Compound; Case; Theory; Result
gaseous Al(SH)3; name: tris(sulfanyl)aluminium; ωB97X-D3(BJ); "zero-point energy 0.795 eV; lowest harmonic wavenumber 120 cm-1; highest harmonic wavenumber 2747 cm-1"
gaseous TaMeCl4⁻; doublet, anion of: tetrachloro(methyl)tantalum; ωB97X-D3(BJ); zero-point energy 1.080 eV
gaseous Pb(OH)4⁻; doublet, anion of: tetrahydroxolead; ωB97X-D3(BJ); zero-point energy 1.358 eV
gaseous Se(SH)2⁺; doublet, cation of: bis(sulfanyl)selenium; ωB97X-D3(BJ); "zero-point energy 0.539 eV; lowest harmonic wavenumber 120 cm-1; highest harmonic wavenumber 2713 cm-1"